## tetragonal HfRh2Cu [P4/mmm]
DFT (PBEsol) results
elastic constant C13: 182.5 GPa
elastic constant C33: 299.8 GPa
elastic constant C44: 120.8 GPa
Drude plasma energy (mean over directions): 4.203 eV
Drude plasma energy (in the basal plane): 4.517 eV
Drude plasma energy (along c): 3.490 eV

## YTlSTe [R3m]
DFT-LDA results
elastic constant C13: 29.66 GPa
elastic constant C33: 61.67 GPa
elastic constant C44: 19.01 GPa
Poisson's ratio (Hill average): 0.297
longitudinal speed of sound in a polycrystal: 3.225 km/s
transverse speed of sound in a polycrystal: 1.733 km/s

## LiBSe2 [I-42d]
DFT (PBEsol) results
elastic constant C13: 48.18 GPa
elastic constant C33: 65.75 GPa
elastic constant C44: 44.40 GPa
Poisson's ratio (Hill average): 0.291
longitudinal speed of sound in a polycrystal: 4.765 km/s
transverse speed of sound in a polycrystal: 2.588 km/s

## tetragonal LaGa6AlN8 [P-42m]
DFT (PBEsol) results
elastic constant C13: 136.4 GPa
elastic constant C33: 220.8 GPa
elastic constant C44: 63.55 GPa
Poisson's ratio (Hill average): 0.336
longitudinal speed of sound in a polycrystal: 6.495 km/s
transverse speed of sound in a polycrystal: 3.226 km/s

## tetragonal ZrAlC2 [P4/mmm]
DFT-LDA results
elastic constant C13: 120.8 GPa
elastic constant C33: 353.9 GPa
elastic constant C44: 94.96 GPa
Poisson's ratio (Hill average): 0.268
longitudinal speed of sound in a polycrystal: 8.268 km/s
transverse speed of sound in a polycrystal: 4.653 km/s

## tetragonal Sr2CaAl [P4mm]
HSE06 hybrid DFT results
elastic constant C13: 14.21 GPa
elastic constant C33: 26.44 GPa
elastic constant C44: 16.67 GPa
Poisson's ratio (Hill average): 0.224
longitudinal speed of sound in a polycrystal: 3.848 km/s
transverse speed of sound in a polycrystal: 2.294 km/s

## tetragonal MnPtNi2 [P4/mmm]
HSE06 hybrid DFT results
elastic constant C13: 109.6 GPa
elastic constant C33: 188.8 GPa
elastic constant C44: 82.49 GPa
largest spin moment on one atom: 4.228 μB
Poisson's ratio (Hill average): 0.316
longitudinal speed of sound in a polycrystal: 4.510 km/s

## tetragonal Fr2NaBiH2F4 [I4/mmm]
DFT (PBEsol) results
elastic constant C13: 17.26 GPa
elastic constant C33: 39.89 GPa
elastic constant C44: 15.30 GPa
Poisson's ratio (Hill average): 0.263
longitudinal speed of sound in a polycrystal: 2.781 km/s
transverse speed of sound in a polycrystal: 1.576 km/s

## tetragonal TiNbCu2 [P4/mmm]
DFT (PBEsol) results
elastic constant C13: 131.8 GPa
elastic constant C33: 247.2 GPa
elastic constant C44: 102.5 GPa
Drude plasma energy (mean over directions): 6.373 eV
Drude plasma energy (in the basal plane): 6.887 eV
Drude plasma energy (along c): 5.194 eV

## tetragonal MgIrZn [I4mm]
DFT (PBEsol) results
elastic constant C13: 92.43 GPa
elastic constant C33: 123.7 GPa
elastic constant C44: 96.32 GPa
Drude plasma energy (mean over directions): 5.155 eV
Drude plasma energy (in the basal plane): 4.717 eV
Drude plasma energy (along c): 5.935 eV

## tetragonal ZrInZn2 [I-4m2]
HSE06 hybrid DFT results
elastic constant C13: 66.88 GPa
elastic constant C33: 109.2 GPa
elastic constant C44: 18.61 GPa
Poisson's ratio (Hill average): 0.348
longitudinal speed of sound in a polycrystal: 4.136 km/s
transverse speed of sound in a polycrystal: 1.996 km/s

## trigonal CrNiSe2 [P-31m]
DFT (PBEsol) results
remark: not the ground state
elastic constant C13: 80.60 GPa
elastic constant C33: 137.2 GPa
elastic constant C44: 32.10 GPa
largest spin moment on one atom: 2.920 μB
Poisson's ratio (Hill average): 0.369
longitudinal speed of sound in a polycrystal: 4.393 km/s